Calculated properties

r2SCAN meta-GGA run on Cu13Ta6Nb6O36 in C2/m, (11-1) surface finished: VBM depth below vacuum = 4.21 eV
r2SCAN meta-GGA run on Ca9Ge2S8 in P2, (20-1) surface finished: VBM depth below vacuum = 3.25 eV